PBEsol at r²SCAN's lattice run on diamond cubic silicon, N(Si)-O(i) associate, q = -1, point group C1 finished: O–Si separation averaged over 2 neighbours of the defect's oxygen atom (64-site supercell, single-k-point sampling) = 1.643 Å, N–Si separation averaged over 3 neighbours of the defect's nitrogen atom (64-site supercell, single-k-point sampling) = 1.813 Å